Q: What does PBEsol give for the (010) surface of ScO2 [C2/m] (8.4 Å film)?
A: The electron affinity is 1.8 eV.

Task: estimate the AM05 result for an Ag-on-Zn substitution in BaZnSn2 [C2/c, no. 15] (1 out of 8) (remark: doubtful: it includes the strain energy of another functional's geometry).
Answer: substitution energy E_sub -0.1 eV

Task: estimate the SevenNet-l3i5+D3(BJ) (machine-learned potential) result for CsLiTeBr4Cl2 [C2].
Answer: G_VRH 3.99 GPa, isotropic Young's modulus in the Voigt–Reuss–Hill (VRH) scheme 10.92 GPa, max. Γ phonon freq. (computed cell) 279.4 cm-1, alloy formation enthalpy from the P312 parent compounds CsLiTeCl6 and CsLiTeBr6 -5.094 meV/atom, Poisson's ratio (Voigt–Reuss–Hill average) 0.367 and v_L (polycrystal) 2.360 km s⁻¹

Q: What does r2SCAN give for a neutral W-on-Pd antisite defect in WPd12 [Im-3, no. 204] (26-atom host supercell, W-rich regime)?
A: The formation energy E_f is 0.3 eV.

Q: What does rVV10 give for 1T-VSe2 [P-3m1]?
A: The unit cell dimension a is 3.416 Å and the length of lattice vector c is 6.176 Å.
In the lab, VSe2 (P-3m1) shows a = 3.36, c = 6.09 Å (1T).

Task: estimate the HSE03 result for the (110) surface of CoPt2 [I4/mmm, no. 139] (7.6 Å thick layer) (remark: doubtful: it includes the strain energy of another functional's geometry).
Answer: surface energy γ 2.0 J/m^2

Task: estimate the PBEsol result for an In-on-Sn substitution in AgSn2Bi [P2_1/m, no. 11] (1 out of 12).
Answer: substitution energy E_sub 0.1 eV

Q: What does HSE06 give for the (001) surface of lead polonide [Fm-3m, no. 225] (13.1 Å thick layer)?
A: The calculated bandgap is 1.2 eV.

Task: estimate the HSE06 result for the (100) surface of VZnGa2 [I-4m2] (9.1 Å film) (remark: doubtful).
Answer: electron work function 4.3 eV

Task: estimate the r2SCAN result for Al substituting for Sn (4-fold site) in BaIr2Sn2 [Cmme] (1 in 12).
Answer: DOS within ~0.4 eV of E_F 0.527 states/eV per atom

Task: estimate the HSE06 result for an Au-on-Ge substitution in rutile germania (1 out of 8) (remark: doubtful: it includes the strain energy of another functional's geometry).
Answer: substitution energy E_sub 7.7 eV

Q: What does SevenNet-0 (machine-learned potential) give for MgAgF4 [P2_1/c, no. 14]?
A: The lowest zone-center optical phonon frequency (negative if imaginary) is 63.10 cm-1.

Task: estimate the r2SCAN result for a Ti-on-Ta substitution (next to 7 Al, 5 Cu, 1 Ta and 3 W) in Ta3WCu4Al4 [Cm, no. 8] (1 out of 9).
Answer: DOS within ~0.4 eV of E_F 0.430 states/eV per atom

Q: What does r2SCAN+rVV10 give for a neutral missing Cr atom (site 1 of 2) in MnCr2GeSe6 [R3, no. 146] (supercell of 30 atoms)?
A: The DOS within ~0.4 eV of E_F is 0.351 states/eV per atom, the spin polarisation near the Fermi level is 34.84 %, the net spin magnetisation per cell is 24.58 Bohr magnetons and the largest on-site spin moment is 4.055 Bohr magnetons.

Q: What does HSE06 give for Au4Al [Cmmm, no. 65]?
A: The calculated bandgap is 0.0 eV.
When Au4Al (P213) is measured, the band gap is 0 eV (a metal, no gap).

Task: estimate the HISS result for the (110) surface of Hf5Ru4Ni [P4/mmm, no. 123] (9.0 Å thick layer).
Answer: DOS within ~0.2 eV of E_F 0.520 states/eV per atom

Q: What does MS2 give for V3Cr3W2 [R-3m, no. 166] (remark: doubtful: it includes the strain energy of another functional's geometry)?
A: The formation energy is 0.0 eV per atom.

Q: What does r2SCAN give for Pd4CoNi3Ge4 [I-42m, no. 121]?
A: The atomic volume is 13 Å3/atom.

Q: What does HISS give for Sc3In2Ga2N7 [R3m, no. 160]?
A: The calculated widest gap in the density of states around E_F is 3.503 eV and the calculated energy separation between the highest filled and lowest empty states is 3.503 eV.

Q: What does r2SCAN+rVV10 give for a freestanding sheet of ZrPt2Se5Te [Cm, no. 8] (3-layer-thick film) (remark: doubtful)?
A: The electron affinity is 4.5 eV.

Q: What does r2SCAN give for BaPt2As [I-42d]?
A: The DOS within ~0.2 eV of E_F is 0.278 states/eV per atom.

Task: estimate the HSE06 result for a neutral As-on-In antisite (site 3 of 3) in In6N5As [P31m] (36-atom cell).
Answer: calculated widest gap in the density of states around E_F 0.727 eV and calculated energy separation between the highest filled and lowest empty states 0.727 eV

Task: estimate the PBEsol result for a neutral missing Te atom (site 4 of 4) in Cu3Ga3Se2Te4 [Cc, no. 9] (24-atom cell, μ_i = μ_i(pure element)).
Answer: formation energy E_f 2.2 eV

Task: estimate the BEEF-vdW result for Si substituting for Ga in In5Ga3As8 [R3] (1 in 6) (remark: doubtful: it includes the strain energy of another functional's geometry).
Answer: substitution energy E_sub 1.0 eV

Q: What does HSE06+D3(BJ) give for a vanadium-on-Zr substitution (site 3 of 3) in ordered Hf0.25Zr0.75S1.5Se0.5 [P2/m, no. 10] (1 out of 6)?
A: The net spin magnetisation per cell is 1 Bohr magnetons and the largest on-site spin moment is 1.616 Bohr magnetons.

Q: What does rMS-RPBEl give for the (110) surface of Hf2NbCN2 [I4mm, no. 107] (11.2 Å thick layer)?
A: The electron work function is 2.5 eV.

Q: What does PBEsol give for a neutral missing Ni atom (site 4 of 4) in La3Ni8Sn [Cm, no. 8] (36-atom cell, μ_i = μ_i(pure element))?
A: The formation energy E_f is 1.3 eV.

Q: What does PBEsol give for the (110) surface of La2Rh2Ga [Cmce] (5.1 Å film)?
A: The DOS within ~0.2 eV of E_F is 0.871 states/eV per atom.

Task: estimate the r2SCAN result for a Si-on-Ga substitution in a sheet of ordered In0.5Ga0.5S0.5Se0.5 (1 out of 9) (remark: doubtful).
Answer: net spin magnetisation per cell 0.500 Bohr magnetons and largest on-site spin moment 0.038 Bohr magnetons

Task: estimate the rMS-RPBEl result for Ba2CaScTi2O9 [P-3m1].
Answer: DOS within ~0.4 eV of E_F 0.480 states/eV per atom

Task: estimate the LDA result for Ga4VO8 [C2/m].
Answer: largest on-site spin moment 0.953 Bohr magnetons

Q: What does PBEsol give for a Cu-on-Ge substitution (next to 1 S and 2 Se) in Ge7S3SeTe3 [P1, no. 1] (1 out of 14) (remark: doubtful)?
A: The substitution energy E_sub is 0.4 eV.